Computed values

[r²SCAN+rVV10] Zn-Zr co-doped wurtzite Al0.75Sc0.25N with 8.33% Zn and 8.33% Zr on the cation sites, zero external stress, random alloy modelled by one Al28Sc12Zr4Zn4N48 SQS (remark: this method missed its lab check): electromechanical coupling coefficient k_t² = 20.5 %
[B2GP-PLYP-D3(BJ)//ωB97X-D3(BJ)] gas-phase ion-pair formation e⁻ + MeSH → CH3⁺ + SH⁻ + e⁻, parent molecule: methanethiol (remark: not checked against measurements): 0 K thermochemical limit for the reaction = 10.62 eV
[DFT (PBEsol)] Li2Pd (space group P6/mmm, #191), r2SCAN lattice parameters and atomic positions (remark: the lattice has imaginary phonons at 295 K in one or more functionals): average Fermi velocity = 8.93 ×10⁵ m/s
[DD-r²SCAN] gallium mononitride (GaN), Ca_Ga–Vac_N center, total magnetic moment 1 μB for q = +1 and 0 μB for q = 0 (remark: such values missed their lab check): vertical emission energy for radiative capture of an electron by the defect in charge state +1 = 1.50 eV, vertical photoionization energy for electron emission from charge state 0 = 3.37 eV, vertical luminescence energy for valence-band hole capture, initial defect charge 0 = 0.32 eV, vertical photoionization energy for hole emission from charge state +1 = 2.19 eV
[r²SCAN+rVV10] clean Ir(111) surface after uptake of 3.9 F atoms/nm², reaction F(g) → F(surface), surface unit cell of 0.76 nm² (remark: this method missed its lab check): mean differential reaction energy over the range from zero to this coverage = -3.51 eV
[r2SCAN meta-GGA] a-InGaZnO4 at a low density of 5.24 g/cm³, In atom (neighbours O at 2.06, 2.12, 2.13, 2.24, 2.27 and 2.60 Å; nearest metal Ga at 3.11 Å; 4.0 Å from the defect) at an O vacancy holding one H (charge 0; as H on metal; the missing O was bonded to 2 Ga and 1 Zn; nearest metals Ga at 1.8 Å, Ga at 2.0 Å, Zn at 2.3 Å, In at 3.4 Å and In at 3.9 Å) (remark: not checked against measurements; a learned potential made the glass; it may ionize in a larger cell; this method's Ga and In couplings were 30 to 70% too small in two measured radicals; the isotropic part lacks core polarization; this form is never the stable one in HSE06): ¹¹⁵In Fermi contact hyperfine coupling = 81.9 MHz, ¹¹⁵In A-tensor principal value (smallest by absolute value) = 80.9 MHz, second-strongest principal hyperfine coupling to the indium-115 nucleus = 81.2 MHz, largest-magnitude eigenvalue of the In-115 hyperfine matrix = 83.6 MHz
[PBEsol on rescaled r²SCAN geometries] AlN (space group P63mc), cleavage through a sheet of Y on Al sites in the (10-10) plane, wurtzite structure, 1.62 Y per nm² or 1 per 4 primitive cells of the plane, neutral cell, cut between atomic planes 1.79 Å apart, with Al and N outermost on both sides (remark: not checked against measurements): change in rigid work of separation per Y atom relative to the pure crystal = -1.21 eV, rigid-block cohesive strength estimated at the separation of maximum traction in r2SCAN = 39.5 GPa, relative change in cohesive strength vs. the pure crystal (estimated at the r2SCAN peak-stress separation) = -6.1 %
[PBE0-D3(BJ)/SMD//B3LYP-D4] the aqueous oxidation of the Ga-N bond of GaCl2(H2O)-NH2 (a cluster model of GaN) by H2O2, 3 further explicit waters, etchant at 1 mol/L, multistep oxidation (remark: this method missed its lab check; the metal has fewer neighbors than in many solids, so may react far more easily than its film; the metal may hold too few waters; ωB97M-V's barriers on metals are below measured ones): Gibbs free energy barrier at 25 °C (largest rise from the reactants or any preceding minimum) = 158.3 kJ mol⁻¹, per-bond log10 TST rate (rate in s⁻¹) for 1 M etchant at T = 25 °C = -14.9
[LAK on r²SCAN geometries] amorphous phase of In-Ga-Zn-O with 2:3:1 cation stoichiometry, O atom (neighbours Ga at 1.79 Å (which has 4 O), Zn at 1.91 Å (4 O), In at 2.16 Å (4 O); 3.14 Å from the defect) at an O vacancy holding one H (charge -1; as H on metal; the missing O was bonded to 1 In and 2 Ga; nearest metals Ga at 1.8 Å, Ga at 1.8 Å, In at 2.1 Å, Ga at 3.6 Å and Ga at 3.6 Å) (remark: such values missed their lab check; a learned potential made the glass; it may ionize in a larger cell; metals trap two of the electrons, and in HSE06 such forms are almost never as stable as charge +1): ¹⁷O QCC (C_Q) = -3.74 MHz, EFG asymmetry parameter η = 0.29
[LDA on r²SCAN+rVV10 geometries] a free-standing (111) film of 5 cation layers cut from polar orthorhombic (Pca21) ZrO2, polar axis c, in-plane lattice relaxed, with areas as cut, bare (remark: not checked against measurements): parent-crystal ΔE vs. bulk monoclinic (P21/c) = 40.1 meV per cation, vacuum level difference between the polar faces (positive minus negative) = -1.44 eV
[r2SCAN meta-GGA] tungsten silicide (WSi2) (space group I4/mmm, #139), N substituting for W in an off-center position (remark: not checked against measurements): defect formation energy relative to the lowest-energy N site at the W-rich limit where a native defect becomes spontaneous = 4.36 eV, defect formation energy relative to the lowest-energy N site at the Si-rich limit where a native defect becomes spontaneous = 0.00 eV, defect formation energy relative to the lowest-energy N site, with chemical potentials halfway between their extremes = 0.23 eV
[r2SCAN meta-GGA] α-Al2O3 (space group R-3c), Os on Al's site, net spin 2 μB at charge +1 and 1 μB at charge 0 (remark: such energies were too low in their lab check): vertical emission energy for radiative capture of an electron by the defect in charge state +1 = 3.28 eV, vertical photoionization energy for electron emission from charge state 0 = 5.30 eV, vertical luminescence energy for valence-band hole capture, initial defect charge 0 = 1.85 eV, vertical photoionization energy for hole emission from charge state +1 = 3.87 eV